| compound | space group | case | method | remark | electron work function [eV] |
|---|---|---|---|---|---|
| Al$_{2}$Nb$_{2}$Ti$_{3}$ | No. 166 | (10$\bar{1}$1) facet, 7.6 Å film | DFT-LDA | - | 3.80 |
| WPt8 | I4/mmm | (001) surface, 7.8 Å film | WC | - | 5.35 |
| ZnNi$_{2}$Mn | No. 225 | (110) facet, 8.0 Å film | HISS | - | 4.23 |
| BiSnPt$_{2}$ | No. 187 | (11$\bar{2}$0) facet, 4.2 Å film | r2SCAN+SOC | doubtful | 4.21 |
| In$_{5}$PtY$_{3}$ | No. 189 | (10$\bar{1}$0) facet, 19.2 Å film | DFT-LDA | - | 3.47 |
| Sn$_{3}$Ag$_{8}$ | No. 12 | (100) facet, 13.6 Å film | DFT-LDA | - | 4.59 |
| TaWCr2 | Fm-3m | (110) surface, 4.3 Å film | HSE06 hybrid DFT | - | 4.63 |
| NiCo$_{2}$W | No. 139 | (100) facet, 9.0 Å film | TM | - | 4.89 |